DFT results

1. Bi2MgSr2 (Cmc2_1): TM (remark: doubtful: it includes the strain energy of another functional's geometry) formation energy from the elements -0.79 eV per atom
2. WRu3Si2 (P4/mmm): HSE06 formation energy from the elements -0.60 eV per atom
3. InTi3 (Pmmn): MACE-MPA-0 (machine-learned potential) formation energy from the elements -0.14 eV per atom
4. As4Cd2Ge (Pnma): LDA (remark: doubtful: it includes the strain energy of another functional's geometry) formation energy from the elements -0.02 eV per atom
5. Co2Cu4Pt (P1): PBEsol formation energy from the elements 0.05 eV per atom
6. BaGa2LaPd2 (P-3m1): MACE-MPA-0 (machine-learned potential) formation energy from the elements -0.74 eV per atom
7. AsFr4HgP (P2_1/m): r2SCAN+D4+SOC (remark: doubtful: it includes the strain energy of another functional's geometry) formation energy from the elements -0.49 eV per atom
8. AuCuMg3Y2 (Amm2): rMS-RPBEl formation energy from the elements -0.36 eV per atom
9. ScSe4Te (C2/m): r2SCAN+D3(BJ) formation energy from the elements -0.73 eV per atom
10. ordered ZnSe0.2Te0.8 (I-4m2): vdW-DF2 (remark: doubtful: it includes the strain energy of another functional's geometry) formation energy from the elements -0.51 eV per atom
11. Pd6InSb (I4/mmm): r2SCAN+SOC (remark: doubtful: it includes the strain energy of another functional's geometry) formation energy from the elements -0.32 eV per atom
12. AlBiHf2Pt2 (I-42d): r2SCAN formation energy from the elements -0.98 eV per atom
13. Ag2Au3CaMg (C2): r2SCAN+D3(BJ)-ATM+SOC formation energy from the elements -0.48 eV per atom
14. BrI3Ra (P1): HSE06 (remark: doubtful: it includes the strain energy of another functional's geometry) formation energy from the elements -1.33 eV per atom
15. Ca2NiCuSn4 (Amm2): HSE06 (remark: doubtful: it includes the strain energy of another functional's geometry) formation energy from the elements -0.43 eV per atom
16. RuSn4 (Ccce): r2SCAN (remark: doubtful: this method may have relaxed the cell to another structure than the given one) formation energy from the elements -0.03 eV per atom
17. Al2MnPd (P4/mmm): vdW-DF-C09 (remark: doubtful: it includes the strain energy of another functional's geometry) formation energy from the elements -0.52 eV per atom
18. Cr5Pd2V (P-4m2): r2SCAN formation energy from the elements 0.36 eV per atom
19. BaBiCuTe3 (P2_1/m): HSE06 formation energy from the elements -0.84 eV per atom
20. AlGaIn2Ni12 (I4/mmm): PBEsol formation energy from the elements -0.23 eV per atom
21. Cu2Na2S4Zr (C2/m): HSE06 formation energy from the elements -1.18 eV per atom
22. TaMo2Si4 (Amm2): rMS-RPBEl (remark: doubtful: it includes the strain energy of another functional's geometry) formation energy from the elements -0.39 eV per atom
23. Br6Rb2W (Fm-3m): r2SCAN+SOC (remark: doubtful: it includes the strain energy of another functional's geometry) formation energy from the elements -1.32 eV per atom [measured: formation enthalpy -1106 kJ/mol (single crystal, 298 K)]
24. HfMoO4 (I4_1/amd): HSE06 formation energy from the elements -2.68 eV per atom
25. C4MoSi3 (Pmm2): PBEsol formation energy from the elements 0.13 eV per atom
26. AuBa2Sb (P4/mmm): SevenNet-0 (machine-learned potential) formation energy from the elements -0.92 eV per atom
27. Lu2Sc2HfN4 (Cm): PET-OMat-S (machine-learned potential) formation energy from the elements -1.69 eV per atom
28. GaInO4Sr (Imma): PBEsol formation energy from the elements -2.04 eV per atom
29. CoSiZr2 (Pmc2_1): MS-PBEl (remark: doubtful: it includes the strain energy of another functional's geometry) formation energy from the elements -0.63 eV per atom
30. Hf4LaO14Y3 (R-3m): PBEsol formation energy from the elements -3.68 eV per atom
31. GaTe5Y6 (C2/m): r2SCAN formation energy from the elements -1.50 eV per atom
32. As5Hf2PY4 (Cm): PBEsol formation energy from the elements -1.43 eV per atom